Calculated properties

orthorhombic VOF3 (Cmc21, no. 36), two-dimensional structure, N = 2 layers / rVV10 / cleavage energy: 0.32 J/m²
orthorhombic ScOCl (Pmmn, no. 59), two-dimensional structure, N = 3 layers / HSE06+D3 / cleavage energy: 0.16 J/m²